formula, symmetry, case, expt., method, remark, work function [eV]
CSZr2 MAX phase, -, "(11-20) surface plane, 6.8 Å slab", -, r2SCAN, -, 3.21
CoFeNiPt, P4mm, "(110) surface plane, 3.7 Å slab", -, r2SCAN, -, 4.93
NZr, -, "(10-10)-oriented film, roughly 8 Å in thickness, outermost Zr sites occupied by Ta", -, PBE, -, 3.78
F6K2Rh, -, "(10-10)-oriented film, film thickness ~10 Å", -, PBEsol, -, 5.28
CoFeSi4, C2/m, "(001) surface plane, 12.9 Å slab", -, WC, doubtful, 4.77
rhombohedral Bi, -, "(0001) surface plane, 7.8 Å slab", Bi (R-3m): work function = 4.4 eV (average over several experimental determinations), PBEsol+SOC, -, 3.96
RuNiAgAl2, I4mm, "(110) surface, 4.2 Å film", -, PBE, -, 4.72
Ge3IrLa, I4mm, "(100) surface plane, 4.5 Å slab", -, PBE, -, 4.21
Na4IrO4, I4/m, "(001) surface, 4.7 Å film", -, PBEsol, -, 3.11
gamma-Ni, -, "(001) surface plane, 10.4 Å slab", work function = 5.22 eV ((001) face), PBEsol, -, 5.05
B2CoNi, Pmn2_1, "(100) surface plane, 5.9 Å slab", -, r2SCAN+rVV10, -, 5.37
ordered Mo0.5W0.5Si2, Cmmm, "(100) surface plane, 6.8 Å slab", -, PBEsol, -, 4.32
NiAsSe, P213, "(001) surface, 11.8 Å film", -, PBE, -, 4.84
Pd2Ni3, I4/mmm, "(110) surface, 3.8 Å film", -, PBE, -, 5.00
PtSiTi, Pnma, "(010) surface plane, 3.8 Å slab", -, optB88-vdW, -, 4.40
MoP, -, "(10-10)-oriented film, film thickness ~8 Å", -, PBEsol, -, 4.84
Mn, Fm-3m, "(001) surface, 13.8 Å film", Mn (bcc): work function = 4.1 eV, r2SCAN, doubtful, 4.71
Si3C, P3m1, "(11-20) surface, 5.1 Å film", -, PBEsol, -, 5.18
face-centered cubic Au, -, "(111) surface plane, 11.8 Å slab", "work function = 5.31 eV (fcc, (111) face)", r2SCAN+D3(BJ), -, 5.19
NiSi2Ti, -, "(100)-oriented film, thickness ≈ 8 Å, indices referred to the ordered cell, Nb substituted for the outermost Ti", -, LDA, -, 4.47
BiGeSbTe4, -, "V_{Sb}^× defect in a sheet, periodic cell with 28 atoms", -, BLYP, doubtful, 4.87
CoNi2Si6, Immm, "(100) surface, 3.8 Å film", -, PBEsol, -, 4.71
MoN2Zr, P-6m2, "(11-20) surface plane, 9.0 Å slab", -, BLYP, -, 3.50
Ag2InSn, -, "(010) film, about 10 Å thick (on the ordered crystal's own axes), with Al for the outermost In", -, r2SCAN, -, 4.36
BCCuRu, Amm2, "(010) surface plane, 5.3 Å slab", -, rev-vdW-DF2, -, 5.23
Ag2CdLi, Fm-3m, "(110) surface plane, 9.1 Å slab", -, PBEsol+D3(BJ), -, 4.03
RuNiSi2, P21, "(001) surface, 4.6 Å film", -, PBEsol, -, 4.52
HfN2Nb, Pmmn, "(001) surface plane, 15.8 Å slab", -, PBEsol, -, 3.69
CNTi3W, Imm2, "(010) surface plane, 6.4 Å slab", -, PBE, -, 3.60
Ga6TiW, C2/m, "(010) surface plane, 9.5 Å slab", -, PBE, -, 4.37
Se2Te2TiZr, -, "V_{Te}^× defect (next to 2 Ti and 1 Zr) in a sheet, periodic cell with 36 atoms", -, LDA, doubtful, 5.17
TiMo, Cmmm, "(010) surface, 18.4 Å film", -, PBEsol, -, 4.76